| crystal | space group | case | method | specific surface energy [J/m²] |
|---|---|---|---|---|
| trigonal Pt2In3 | #164 | (11-20) facet | DFT (r2SCAN) | 0.95 |
| InGaAl2Sb4 | I-42m | (102) surface | r²SCAN+rVV10 | 0.69 |
| tetragonal CaReO4 | #141 | (110) facet | DFT (r2SCAN) | 0.39 |
| NiIn8Se6 | Pnnm | (120) surface, no spin | r²SCAN+rVV10 | 0.47 |